First-principles data

* IrIn8Bi2 [P-1]: r2SCAN Bi 6s orbital occupancy per atom 1.8, E$_F$-referenced center of mass of the occupied Bi 6s partial DOS -10.71 eV, Bi 6p orbital occupancy per atom 3.1, E$_F$-referenced center of mass of the occupied Bi 6p partial DOS -2.56 eV
* Co$_4$VTi$_5$ [P4/mmm]: r2SCAN (remark: metallic, and in good metals electrons carry most of the heat) K/μ 2.00, longitudinal sound velocity 6.19 km s⁻¹, transverse elastic wave velocity v$_t$ 3.39 km s⁻¹, mean sound speed 3.78 km s⁻¹, Debye temperature (Θ$_D$) 470 K, minimal lattice thermal conductivity (k$_{min}$) 1.3 W/(m K)
* Pu$_2$F$_5$ [C2/c]: r2SCAN hull distance 30 meV per atom, crystal binding energy relative to isolated atoms 5.52 eV/atom, D$_{calc}$ 9.41 g cm⁻³, ΔE$_f$ with SOC -3.896 eV/atom
* VTa$_4$Ti$_2$ [P$\bar{1}$]: r2SCAN net magnetization 0.00 μB/atom
* HoNdK$_2$Te$_4$ [P2/m]: r2SCAN+rVV10 conduction-band density-of-states effective mass 0.97 m0, N$_c$ at 300 K 2.4e+19 per cm³, E$_{CB2}$ − E$_{CB1}$ 0.03 eV, m$_h$ 0.52 m0, effective hole mass for density of states calculations 1.0 m0, effective density of states in the valence band at 300 K 2.5e+19 per cm³
* CeSrCs$_2$O$_4$ [P2/m]: r2SCAN shifted to the HSE06 gap index of refraction at 589 nm for light polarized 42° from the c-axis 1.88, refractive index n along [010] at λ = 589 nm 1.95, refractive index n at 24° from [100] (λ = 589 nm) 2.00
* Zr$_5$SiSb$_3$ [P6$_3$/mcm]: r2SCAN Sb 5p orbital occupancy per atom 3.5, E$_F$-referenced center of mass of the occupied Sb 5p partial DOS -4.00 eV
* Pt$_3$CaO$_4$ [Pm$\bar{3}$n]: r2SCAN unscreened free-carrier plasma energy ħω_p 1.73 eV, solar absorptance at zero transmittance 60 %, luminous transmittance of a 10 nm thick film 43 %, interband ε$_2$ averaged over 800–2500 nm 16